Computed values

Compound & Space group & System & experiment & Theory & Remark & Surface energy γ [J m⁻²] \\
\hline
BaTa2O6 & Pbam & (100) surface, 9.1 Å film & - & GGA-PBE & - & 0.78 \\
(001)-oriented RuCoAl₂ surface & P2₁, #4 & 9.3 Å thick film & - & GGA-PBE & doubtful: it includes the strain energy of another functional's geometry & 2.22 \\
(112̄0)-oriented VCoNiSi₃ surface & R3m, #160 & 5.7 Å thick film & - & PW91 & doubtful: it includes the strain energy of another functional's geometry & 2.10 \\
Ga2PSb & P3m1 & (11-20) surface, 6.1 Å film & - & MACE-MPA-0 (machine-learned potential) & - & 0.39 \\
(100)-oriented ordered Hf₀.₅Zr₀.₅As₂ surface & Pmn2₁, #31 & 5.5 Å thick film & - & MACE-MPA-0 (machine-learned potential) & - & 1.25 \\
tetrataenite (NiFe) & - & (110) facet, 7.1 Å thick film & - & GGA-PBEsol & doubtful: it includes the strain energy of another functional's geometry & 2.78 \\
FeB-type TiSi & Pnma & (010) surface, 5.4 Å film & - & RPBE & doubtful: it includes the strain energy of another functional's geometry & 1.71 \\
Zn4S3Se & Cm & (010) surface, 5.8 Å film & - & DFT-LDA & doubtful: it includes the strain energy of another functional's geometry & 0.59 \\
(112̄0)-oriented dibarium nitride surface & R3̄m, #166 & 8.1 Å thick film & - & GGA-PBE & - & 0.17 \\
(100)-oriented silver indium sulfide surface & Pna2₁, #33 & 10.5 Å thick film & - & r2SCAN+rVV10 & - & 0.55 \\
(101)-oriented CuAl2-type Ta₂Ni surface & - & 7.5 Å thick film & - & EAM (force field) & - & 2.28 \\
(110)-oriented ordered Hf₀.₅Ti₀.₅NiSn surface & Pmn2₁, #31 & 7.6 Å thick film & - & PET-OMat-S (machine-learned potential) & - & 1.92 \\
(110)-oriented zinc-blende gallium phosphide surface & F4̄3m, #216 & 17.3 Å thick film & surface energy = 1.9 J/m² (zinc-blende, (110) face) & PET-OMAD-S (machine-learned potential) & - & 0.88 \\
MgCuAs & P4/nmm & (001) surface, 19.0 Å film & - & DFT-LDA & doubtful: it includes the strain energy of another functional's geometry & 0.75 \\
(100)-oriented ordered Ta₀.₅Nb₀.₅P surface & Imm2, #44 & 5.0 Å thick film & - & GGA-PBE & - & 2.69 \\
(001)-oriented pyrite-type ruthenium disulfide surface & Pa3̄, #205 & 11.2 Å thick film & - & DFT-LDA & doubtful: it includes the strain energy of another functional's geometry & 1.54 \\
(100)-oriented Ni₂GaSb surface & Pmn2₁, #31 & 3.7 Å thick film & - & GGA-PBE & doubtful: it includes the strain energy of another functional's geometry & 0.85 \\
(110)-oriented Ba₃ZnP₂S surface & P4/mmm, #123 & 6.6 Å thick film & - & GGA-PBE & - & 0.30 \\
(110)-oriented actinium surface & Fm3̄m, #225 & 5.9 Å thick film & - & GGA-PBEsol & - & 0.82 \\
(110)-oriented HfZrCN surface & P4/mmm, #123 & 6.9 Å thick film & - & GGA-PBE & doubtful: it includes the strain energy of another functional's geometry & 1.55 \\
(112̄0)-oriented Rb₂PdC₂ surface & P3̄m1, #164 & 10.9 Å thick film & - & DFT-LDA & doubtful: it includes the strain energy of another functional's geometry & 0.34 \\
(100)-oriented orthorhombic nickel germanide surface & - & 10.8 Å thick film & - & DFT-LDA & - & 2.27 \\
(100)-oriented Pd₂GaSb surface & Pmn2₁, #31 & 5.6 Å thick film & - & GGA-PBEsol & - & 1.17 \\
(100)-oriented GdFeO3-type barium zirconium sulfide surface & - & 14.2 Å thick film & - & GGA-PBEsol & - & 0.58 \\
(010)-oriented ordered TaW₀.₅Mo₀.₅N₂ surface & Cm, #8 & 4.6 Å thick film & - & GGA-PBEsol & - & 1.51 \\
wurtzite GaAs & P63mc & (10-10) surface, 13.7 Å film & GaAs (F-43m): surface energy = 0.76 J/m² ((110) face, fracture surface energy) & Tersoff (force field) & - & 0.80 \\
(001)-oriented InTaS₂Se₂ surface & P2₁/c, #14 & 6.3 Å thick film & - & rev-vdW-DF2 & doubtful: it includes the strain energy of another functional's geometry & 0.40 \\
AgReO4 & I41/a & (001) surface, 11.6 Å film & - & rSCAN & doubtful: it includes the strain energy of another functional's geometry & 0.29 \\
(100)-oriented sodium orthovanadate surface & I4̄2m, #121 & 7.5 Å thick film & - & GGA-PBEsol & - & 0.82 \\
(112̄0)-oriented ordered Hg₀.₅Zn₀.₅Se surface & P3m1, #156 & 8.3 Å thick film & - & RPBE & doubtful: it includes the strain energy of another functional's geometry & 0.07 \\
(010)-oriented Si₂GeN₄ surface & P2₁/m, #11 & 4.4 Å thick film & - & revPBE+D3(BJ) & doubtful: it includes the strain energy of another functional's geometry & 2.91 \\
(112̄0)-oriented wurtzite silver bromide surface & - & 17.4 Å thick film & - & GGA-PBEsol & - & 0.06 \\